Calculations on the 108 O atoms in amorphous In-Ga oxide (In:Ga = 1:5) (defect-free, quenched sample 7) with r2SCAN meta-GGA (remark: not checked against measurements; a learned potential made the glass) yield a mean initial-state O 1s binding-energy shift (of the 55 bonded to 3 Ga, relative to the mean of all) of -0.03 eV, a mean initial-state O 1s binding-energy shift (of the 4 bonded to 4 Ga, relative to the mean of all) of 0.09 eV, a mean initial-state O 1s binding-energy shift (of the 6 bonded to 2 In and 1 Ga, relative to the mean of all) of -0.27 eV, a mean initial-state O 1s binding-energy shift (of the 5 bonded to 2 In and 2 Ga, relative to the mean of all) of 0.10 eV, a mean initial-state O 1s binding-energy shift (of the 28 bonded to 1 In and 2 Ga, relative to the mean of all) of -0.03 eV and a mean initial-state O 1s binding-energy shift (of the 8 bonded to 1 In and 3 Ga, relative to the mean of all) of 0.27 eV.